First-principles data

Compound & System & Functional & Remark & Result \\
\hline
a 3-atom Al cluster on Cu(111) & lowest form found, unreacted with the surface & r2SCAN+rVV10 & this method missed its lab check & cluster binding energy per atom vs. separated adatoms on the surface (positive = bound) 0.27 eV; detachment energy of one atom to an isolated adatom 0.51 eV; energy per atom relative to the bulk metal 0.13 eV; energy released per atom on forming the adsorbed cluster from free gas-phase atoms (positive if exothermic) 3.60 eV \\
the gas-phase dissociative ionization e⁻ + ReOF4 → ReF4 + O⁺ + 2 e⁻ & - & r2SCAN-D4//ωB97X-D3(BJ) & not checked against measurements & thermodynamic threshold energy at 0 K 20.30 eV \\